Simulation summary

According to HSE06 hybrid DFT, Mg3Ga2Te4O18 in P321 has a computed E_g of 3.19 eV.
According to HSE06+D3, Cu2BeSiTe4 in I-42m has a computed E_g of 0.91 eV.
At the HSE06 hybrid DFT level, Ca3GdCuPd11O16 in No. 8 shows a computed E_g of 0.00 eV.
At the r2SCAN+U+rVV10 level, Y2Cu2O5 in No. 33 shows a computed E_g of 2.07 eV.
According to HSE06 hybrid DFT, BaSr3In2O6Cl2 in No. 113 has a computed E_g of 3.68 eV.
At the GW (G0W0 from r2SCAN) level, CaTi2O5 in No. 1 (start: r²SCAN) shows a computed E_g of 3.62 eV.
At the r2SCAN meta-GGA level, elpasolite Cs2KAlF6 shows a computed E_g of 7.96 eV.
According to HSE06 hybrid DFT, NbXeF7 in No. 2 has a computed E_g of 5.03 eV.
At the r2SCAN meta-GGA level, TiW in No. 221 shows a computed E_g of 0.00 eV.
At the r2SCAN meta-GGA level, Li2ZnMo2O8 in No. 146 shows a computed E_g of 4.44 eV.
According to HSE06 hybrid DFT, BaSrC3 in C2/m has a computed E_g of 0.91 eV.
According to r2SCAN meta-GGA, C15 TiCr2 has a computed E_g of 0.00 eV.